[r2SCAN meta-GGA] Nb5N6 (niobium nitride) in P63/mcm, (0001) face: work function = 3.32 eV
[G0W0@r2SCAN, with spin-orbit coupling where it matters, at 300 K] NaInS2 (sodium indium sulfide) in R-3m: density-of-states mass of the holes by G0W0 = 4.97 mₑ